| formula | symmetry | case | theory | Cu vacancy migration barrier along the lowest-energy path (machine-learning potential) [eV] |
|---|---|---|---|---|
| CuTiO3 | P-1 | ion: Cu, by: vacancy, directions: 1 | a learned potential (on structures that it relaxed and DFT didn't) | 0.40 |